DFT results

Within SCAN+rVV10, YZrNO2 (space group I2_12_12_1, orthorhombic) (at 12 GPa) is found to have a computed smallest direct gap of 3.192 eV.
ordered CdSn0.5Ge0.5P2 (space group Fmm2, orthorhombic) was studied in r2SCAN meta-GGA (remark: doubtful: it includes the strain energy of another functional's geometry), where its relative energy vs. I-4 ordering equals 42.24 meV/atom.
Within SCAN+rVV10, MgNi4Ga3 (space group R-3m, rhombohedral) (at 2 GPa) is found to have a density of states within about 0.2 eV of the Fermi energy of 0.433 states/eV per atom.
ordered Cd0.5Hg0.5S0.25Te0.75 (space group P3m1, trigonal) (+1% biaxial strain in the (0001) plane) was studied in Stillinger-Weber (force field), where its strain energy per atom equals 1.677 meV/atom and its mean in-plane stress σ∥ (positive = tensile) equals 0.847 GPa.
In experiments on Nb2O5 (phase not stated) at ambient pressure, the electron mass is 3 m_e (density-of-states). Nb2O5 (space group P-1) (at 16 GPa) was studied in DFT-LDA, where its electron effective mass equals 1.27 mₑ.
Within PET-MAD-S 1.6+D3(BJ) (machine-learned potential), ZrTeFI (space group Pm) is found to have a mean atomic volume of 25.0 Å³ per atom.
ordered PbHgS1.5Te0.5 (space group Pmmm, orthorhombic) was studied in DFT (PBEsol), where its formation energy from the elements equals -0.24 eV atom⁻¹.
Within PET-MAD-S 1.6+D3(BJ) (machine-learned potential), ZrTiSnS6 (space group R3, rhombohedral) is found to have a bulk modulus of 37 GPa.
Within MACE-MPA-0 (machine-learned potential), Y6CP2S3 (space group C2/m, monoclinic) is found to have a mean atomic volume of 21.1 Å³ per atom.
Within PET-OMat-S (machine-learned potential), Ca4CdSn2 (space group R-3m, rhombohedral) (remark: without LO-TO splitting) is found to have a highest phonon wavenumber at q = 0 (without LO–TO splitting) of 171 cm^-1.
K3Rb2AuO2Te (space group P-4m2, tetragonal) was studied in SevenNet-0 (machine-learned potential), where its formation energy from the elements equals -1.09 eV atom⁻¹.
Within DFT (PBEsol), Ca2CdPBi (space group Cmc2_1, orthorhombic) (-0.75% uniaxial strain along [100]) is found to have a strain energy per atom of 0.424 meV/atom and a uniaxial stress σ (positive in tension) of -0.621 GPa.
C6H15N3O7 (space group P2_1, monoclinic) (at 2 GPa) was studied in HSE06+D3(BJ), where its computed band gap Eg equals 5.46 eV.
Zr2Nb2Cr6CoNi (space group P2/m, monoclinic) was studied in MACE-MPA-0 (machine-learned potential), where its formation energy from the elements equals -0.09 eV atom⁻¹.
ordered Sr0.5Ca0.5CuAs (space group P-3m1, trigonal) (+0.75% uniaxial strain along [0001]) was studied in DFT (PBEsol), where its mean atomic volume equals 20.5 Å³ per atom.
Within BLYP, Ag2B (space group Immm, orthorhombic) (at 4 GPa) is found to have a density of states within about 0.4 eV of the Fermi energy of 0.415 states/eV per atom.
Within optB88-vdW, PbAu2SiSe4 (space group I222, orthorhombic) (remark: doubtful: it relaxed to a cell whose proportions differ from the given one's by over 8%) is found to have a harmonic average of the effective mass of holes over crystal directions of 0.564 mₑ.
Ta2W4Mo (space group R-3m, rhombohedral) was studied in r2SCAN meta-GGA, where its cell parameter a equals 4.512 Å, its c equals 19.56 Å, its crystal density equals 17.24 g/cc, its average nearest-neighbour interatomic distance equals 2.734 Å, its shortest center-to-vertex distance in the Mo coordination polyhedron equals 2.762 Å and its largest Mo–ligand distance in the first coordination shell equals 2.763 Å.
ordered LiTaSe0.5Te1.5 (space group P3m1, trigonal) (at 4 GPa) was studied in DFT (PBEsol), where its electron effective mass equals 0.39 mₑ.
LaCuSO (space group R3m, rhombohedral) was studied in RPA@r2SCAN (remark: doubtful: it includes the strain energy of another functional's geometry), where its formation energy from the elements equals -1.97 eV atom⁻¹.
B2 IrAl (at 4 GPa) was studied in vdW-DF-cx, where its density of states within about 0.2 eV of the Fermi energy equals 0.310 states/eV per atom and its Fermi-surface average of vF equals 4.172 10⁵ m/s.
Within r2SCAN meta-GGA, YNi2Sb (space group P63/mmc) is found to have a density of states within about 0.2 eV of the Fermi energy of 0.709 states/eV per atom.
Within r2SCAN meta-GGA, GaNbO4 (space group C2/m, monoclinic) (+0.75% uniaxial strain along [100]) is found to have an electron effective mass of 1.81 mₑ.
Ti4CoCu8Al3 (space group P4/mmm, tetragonal) (-1.6% biaxial strain in the (001) plane) was studied in PET-OMat-S (machine-learned potential), where its strain energy per atom equals 1.048 meV/atom and its mean in-plane stress σ∥ (positive = tensile) equals -0.730 GPa.